An interstitial iron atom (Fe_i) in GaN (charge +2, spin 2, about Cs symmetry, nucleus: Ga with 4 N at 1.93 to 1.98 Å, 4.06 Å from the atom with the most spin, mean of 2 alike) was studied in DFT-HSE06 (remark: the isotropic part lacks core polarization), where its isotropic hyperfine parameter a(⁶⁹Ga) equals 20.7 MHz and its ⁶⁹Ga anisotropic hyperfine parameter b (A∥ = a + 2b) equals 1.61 MHz.